Calculated properties

Calculations on ordered PbTe0.5S0.5 (P4/mmm, #123) with HSE06 hybrid DFT (remark: doubtful: it includes the strain energy of another functional's geometry) yield a ΔE_mix vs. Fm-3m PbTe and Fm-3m PbS of 92.98 meV atom⁻¹.
Calculations on Pb4Te3S (Pm-3m) with DFT (PBE) (remark: doubtful: the cell and its end members may not have kept one structure) yield a ΔE_mix vs. Fm-3m PbTe and Fm-3m PbS of 56.55 meV atom⁻¹.
Calculations on ordered PbTe0.25S0.75 (Pm-3m, #221) with DFT-LDA (remark: doubtful: the cell and its end members may not have kept one structure) yield a ΔE_mix vs. Fm-3m PbTe and Fm-3m PbS of 72.67 meV atom⁻¹.